## NaGeIO6 in P312, (0001) surface
r2SCAN meta-GGA results
VBM depth below vacuum: 6.6 eV

## magnesium zinc selenide Mg4ZnSe5 in R3m, No. 160
Boltzmann equation in r²SCAN+rVV10 results
wave-like tunneling fraction of the lattice thermal conductivity at 300 K from the Boltzmann transport equation with r2SCAN: 0.98 %
κ_ph anisotropy ratio (max/min, 300 K, r2SCAN-BTE): 1.40
minimum principal component of κ_ph(300 K) from the BTE at the r²SCAN level: 10.75 W/mK
average frequency-normalised phonon linewidth at 300 K (Boltzmann transport, r2SCAN): 0.74 %
κ_l,avg (300 K, phonon BTE, r2SCAN): 13.62 W/mK
orientationally averaged lattice contribution to the thermal conductivity for a crystallite size of 20 nm at 300 K (vdW-corrected r2SCAN): 3.75 W/mK